* Ca₃Sr₂Ba₂ [P-1]: r²SCAN computed energy gap 0.00 eV
* Al₄NiIr₃Y₂ [P-4m2]: LDA average DOS within approximately ±0.4 eV of the Fermi level 0.572 states/eV per atom
* SnNi₄Sr₂As₃ [P-4m2], gallium on the tin site (Ga_Sn), 1 in 4: PBEsol substitution energy -0.34 eV
* ThBaSb₂ [R-3m]: HSE06 computed energy gap 0.21 eV
* Ga₃Pt₄MgSr₂ [P-4m2], neutral platinum-on-gallium antisite defect (Pt_Ga) (8-fold site), 40-atom cell, from the pure elements: vdW-DF-cx (remark: doubtful: it includes the strain energy of another functional's geometry) formation energy E_f 0.47 eV
* BiSc₂SbO₈(010) [Cmmm], 6.9 Å film: r²SCAN CBM depth below vacuum 6.26 eV
* VTaNa₂Se₄ [P-6m2], iodine on the selenium site (I_Se) (3-fold site), 1 in 16: PBEsol (remark: doubtful) net μ_spin per cell 1 μ_B, maximum spin magnetic moment on a single atom 1.200 μ_B
* La2Rh3PtP4 [C222], Fe substituting for Rh (4-fold site), 1 in 9: PBEsol unit-cell edge length a 5.904 Å, lattice parameter b 5.930 Å, c 9.502 Å, doped-site bond distance d_avg, averaged over the 4 nearest neighbours 2.366 Å, ΔV_atom/V_atom -0.411 %